Simulation summary

In3AlP2As2 (space group #38), tin replacing indium (site 2 of 2), 1 in 12; PBEsol (remark: doubtful); substitution energy E_sub 0.9 eV
half-Heusler TiPtGe, zinc replacing titanium, 1 in 8; PET-OMat-S+D3(BJ) (machine-learned potential); substitution energy E_sub 2.2 eV
HfZr3Al2C2 (hafnium zirconium aluminum carbide) (space group #156), germanium replacing carbon (next to 6 Zr), 1 in 8; PBEsol; substitution energy E_sub 3.0 eV
Ca3PtPd2Ni6 intermetallic (space group #12), cobalt replacing nickel, 1 in 18; r2SCAN; substitution energy E_sub 0.4 eV
CaCu3S3 (calcium copper sulfide) (space group #148), barium replacing calcium, 1 in 8; LDA (remark: doubtful: it includes the strain energy of another functional's geometry); substitution energy E_sub 0.7 eV
Sc2Pd8Te (scandium palladium telluride) (space group #123), yttrium replacing scandium, 1 in 6; PBEsol; substitution energy E_sub 0.1 eV
Y3WO7 (yttrium tungsten oxide) (space group #20), selenium replacing oxygen (site 2 of 5), 1 in 28; BEEF-vdW (remark: doubtful: it includes the strain energy of another functional's geometry); substitution energy E_sub 5.7 eV
Ca6Ag16N (space group Im-3m), Cd substituting for Ca, 1 in 12; r2SCAN; substitution energy E_sub 1.3 eV
SnGeS2Se2 (space group P21/m), Ga substituting for Sn, 1 in 4; MACE-MPA-0 (machine-learned potential) (remark: doubtful: it includes the strain energy of another functional's geometry); substitution energy E_sub 0.0 eV
Mg6Sn5Bi intermetallic (space group #12), zinc replacing tin (site 3 of 3), 1 in 10; r2SCAN+SOC; substitution energy E_sub 0.1 eV
Mo2S3Se (space group #160), iodine replacing selenium (site 1 of 2), 1 in 6; rVV10 (remark: doubtful: it relaxed to a cell whose proportions differ from the given one's by over 8%); substitution energy E_sub 1.4 eV
Zr2CoZn intermetallic (space group #123), niobium replacing zirconium, 1 in 16; r2SCAN; substitution energy E_sub 0.6 eV